Simulation summary

At the r²SCAN level, As₂Sc₃Te in P6₃/mmc, hexagonal shows a B0 of 84 GPa.

According to r²SCAN, CuMgO₆Se₂ in C2/m, monoclinic has a B0 of 59 GPa.